beta-SnS, uniaxial [001] strain of +2.4%, laterally clamped
functional: HSE06@PBE
calculated energy gap: 0.9 eV
experiment: unstrained SnS (orthorhombic, Pnma): band gap 1.08 eV (single crystal, 300 K, indirect, optical absorption)

Pt$_{3}$NiAl$_{4}$ (R3, #146)
functional: TPSS
formation enthalpy: -0.9 eV per atom